{"compound": "AgAl4", "space_group": "I4/mmm", "system": "Cd substituting for Ag, 1 in 5", "method": "hybrid DFT (HSE06)", "remark": "doubtful: it includes the strain energy of another functional's geometry", "substitution energy [eV]": 0.53}
{"compound": "BaCd2", "space_group": "Imma", "system": "Sr atom occupying a Ba lattice site, 1 in 8", "method": "HSEsol", "density of states within about 0.4 eV of the Fermi level [states/eV per atom]": 0.633}
{"compound": "CuLaMgZn", "space_group": "F-43m", "system": "Ca atom occupying a Mg lattice site, 1 in 8", "method": "SevenNet-l3i5 (machine-learned potential)", "substitution energy [eV]": 0.50}
{"compound": "Hf4RhPd", "space_group": "Cmmm", "method": "DFT (r2SCAN)", "lattice constant a [Å]": 4.629, "lattice constant b [Å]": 10.61, "lattice constant c [Å]": 4.625, "density [g/cm³]": 13.51, "mean distance to the nearest neighbour [Å]": 2.844, "shortest distance between two atoms [Å]": 2.841}